First-principles data

SiO2 on (1-100) 4H-SiC, Si atom (bonded to 3 C at 1.85 to 1.92 Å; 1.9 Å from the defect's centre; 5.6 Å into the 4H-SiC from the interface) at a C vacancy (charge 0; 5.6 Å into the 4H-SiC from the interface) in a stack; r2SCAN ΔSCF on HSE06 geometries (remark: atoms' shifts narrowly missed their lab check; one small model of the interface; the frozen core made Si's shifts 12% too large in test molecules); Si 2p core-level shift relative to the mean binding energy inside defect-free 4H-SiC: -0.60 eV